Calculated properties

## orthorhombic barium selenide Ba$_2$Se$_3$ (Cmc2$_1$, no. 36)
SevenNet-l3i5 (machine-learned potential) results
atomic volume: 33.8 A^3/atom